Simulation summary

Task: estimate the DFT-PBEsol result for neutral Ti_Si (site 2 of 6) in ordered Hf₀.₂₅Zr₀.₂₅Ti₀.₅Si₂ (Cm, monoclinic) (cell size N_atoms = 24).
Answer: average DOS within approximately ±0.4 eV of the Fermi level 0.319 states/eV per atom

Q: What does DFT (LDA) give for a (11-20) slab of delafossite PdCoO₂ (R-3m, rhombohedral) (film thickness 5.6 Å) (remark: doubtful: it includes the strain energy of another functional's geometry)?
A: The surface energy γ is 2.0 J/m^2.

Q: What does DFT-r2SCAN give for neutral V_Hf in orthorhombic SrHfO₃ (Pnma, orthorhombic) (cell size N_atoms = 40)?
A: The net spin magnetisation per cell is 4 μB and the highest spin magnetic moment among all atomic sites is 0.678 μB.

Q: What does WC give for L10 CuPd (remark: doubtful: it includes the strain energy of another functional's geometry)?
A: The enthalpy of mixing ΔH_mix with respect to pure Fm-3m palladium and Fm-3m copper is -104.4 meV per atom.

Task: estimate the DFT-PBE result for As substituting for P (next to 3 Zn and 6 Zr) in ZrZnP (P31m) (1 in 9).
Answer: ΔE_sub 0.5 eV

Q: What does HSE06@PBE give for S_Te in ordered ZnTe₀.₅Se₀.₅ (P-4m2, tetragonal) (sublattice concentration 1/8)?
A: The calculated largest gap near E_F is 1.724 eV and the calculated energy of the lowest unoccupied state relative to the highest occupied state is 1.724 eV.
As measured, undoped ZnTe0.5Se0.5 (alloy, F-43m) has a band gap of 2.12 eV.

Task: estimate the DFT-PBEsol result for a (110) slab of thortveitite-type In₂Si₂O₇ (film thickness 15.7 Å).
Answer: ionisation energy 7.3 eV

Q: What does SevenNet-0 (machine-learned potential) give for a (100) slab of PtNiAl₂ (I4/mmm, tetragonal) (film thickness 6.2 Å)?
A: The surface energy γ is 1.1 J/m^2.

Task: estimate the DFT-PBEsol result for Ti₃Ni₃Cd₂Si (Amm2, orthorhombic).
Answer: average DOS within approximately ±0.4 eV of the Fermi level 0.770 states/eV per atom

Q: What does DFT-PBEsol give for the (010) surface of ScMnNi2P2 (Pmc21) (13.7 Å film)?
A: The mean nearest-neighbour distance is 2.317 Å, the separation of the film's two opposite outermost atomic planes is 12.62 Å and the minimum nearest-neighbour distance is 2.178 Å.

Task: estimate the PET-OMat-S (machine-learned potential) result for Y substituting for Gd in GdBi2O4I (P4/mmm) (1 in 4).
Answer: ΔE_sub -0.2 eV

Task: estimate the EAM (force field) result for a (110) slab of fcc Ni (film thickness 7.3 Å).
Answer: surface energy γ 2.0 J/m^2
In experiments on Ni (Fm-3m), the mean surface energy is 1.86 J/m² (in ultra high vacuum or helium).